Computed values

formula; space group; system; functional; remark; mean electron mass [electron masses]; measured
BaBiClO2; Cmcm; +2% biaxial strain in the (001) plane; r2SCAN+D4; -; 0.84; -
FNSr2; R-3m; -; GGA-PBE; -; 0.33; -
AgBrILi; R3m; -; PBE+D3(BJ); -; 0.26; -
Ge3Hf3N16Si6; P1; -; GGA-PBEsol; -; 0.48; -
C2SiTi; P63mc; -; GGA-PBE; -; 0.38; -
MgO8Sc4Zn; F-43m; +1.2% uniaxial strain along [001]; r²SCAN; -; 0.61; -
24R-CSi; -; -; DFT-LDA; -; 0.44; CSi (phase not stated): electron mass = 0.6 m_e
zinc-blende AlP; -; +1.6% biaxial strain in the (001) plane, other dimensions held; GGA-PBE; -; 0.34; -
Sr2TiSnO6; I4/m; -0.75% uniaxial strain along [001]; DFT-LDA; -; 0.59; -
HfSi2O6; C222; -; AM05; -; 0.59; -
SnGe2SiO8; C2/m; +1% biaxial strain in the (001) plane; MS2; -; 0.24; -
BaO6PbSn2; Cm; -; mBJ; -; 0.30; -
I2MgO6; P21; +6.75% shear strain between [010] and [001]; DFT-LDA; doubtful: the k-points may have missed a band edge, or a crossing of bands; 2.24; -
O4SiTi; F-43m; at 6 GPa; GGA-PBEsol; -; 3.26; -
HfO2; Pca21; +2% uniaxial strain along [100], other dimensions held; GGA-PBEsol; -; 1.61; -
Cd5PbS2Se4; Cm; +1.5% uniaxial strain along [010], other dimensions held; GLLB-SC; -; 0.22; -